the gas-phase reaction Mo(OEt)5 → Mo(OH)(OEt)4 + C2H4 was studied in PBE0-D3(BJ) (remark: not checked against measurements), where its ΔH(298 K) of reaction equals 73.3 kJ mol⁻¹ and its entropy change of the reaction at 298 K and 1 bar equals 160 J/(mol K).
Within transition-state theory on optB88-vdW//r²SCAN+rVV10, Mo(CO)6 adsorbed on a full inhibitor layer of butyl(dimethylamino)dimethylsilane (bound by SiMe2(nBu)(NMe2) + H* → SiC6H15* + C2H7N; 2.1 per nm²), less one molecule per cell, on amorphous SiO2 film surface with an areal OH density of 4.1/nm² (1.45 nm² cell, gas at 10 Pa) (remark: not checked against measurements; one patch of a glass that a learned potential made; the slab has a lower form; with estimated vibrations) is found to have a log10 of the equilibrium fractional coverage by the intact molecule at 250 °C, ignoring reactions of -6.0.
Within r²SCAN+rVV10//rev-vdW-DF2, adsorbed HCHO on Ru(10-15) (remark: the same calculation in rev-vdW-DF2 missed its lab check) is found to have a chemisorption or physisorption energy (negative if bound) of -2.06 eV and a formation energy w.r.t. CH4(g) + H2O(g) + H2(g) of 0.55 eV.
Within HSE, wurtzite Al0.67Sc0.33N with La on 16.7% of the cation sites (stress-free, one quasi-random Al24Sc16La8N48 cell) (remark: the same calculation in r2SCAN+rVV10 missed its lab check) is found to have a thickness coupling coefficient kt² of 13.4 %.
polar orthorhombic (Pca21) ZrO2 ((001) film at +3% biaxial strain, uniform polarization reversal with the polar and spacer layers swapping roles) was studied in RPA@r²SCAN on r²SCAN+rVV10 geometries (remark: not checked against measurements; the path passes a structure below both polar states), where its switching barrier E_b equals 8.3 meV per formula unit.
Within PBE0-D3(BJ)//ωB97X-D3(BJ), the gas-phase dissociative electron attachment e⁻ + MoCp2Cl2 → MoCp2Cl + Cl⁻ (remark: not checked against measurements) is found to have a thermodynamic threshold (T = 0 K) of -0.65 eV.
Within r²SCAN+rVV10 on rescaled rev-vdW-DF2 geometries, Cl-substituted TaSi2(10-12) (Si-terminated, one Si → Cl, site depth 4.2 Å) (remark: the same calculation in rev-vdW-DF2 missed its lab check on pure metals) is found to have a substitution energy of Cl for Si (Cl referenced to gas-phase HCl minus ½ H2, Si to solid Si) of 3.48 eV.
Within HISS, one H substituting for O in amorphous In-Sn-Zn oxide (In:Sn:Zn = 3:1:2) (Fermi level at the conduction band minimum, against ½O2 and ½H2) (remark: a learned potential made the glass; not checked against measurements; some of its traps are shallow in r2SCAN, and may ionise in a larger cell) is found to have a standard deviation of the formation energy over sites, charge state -1 of 0.83 eV.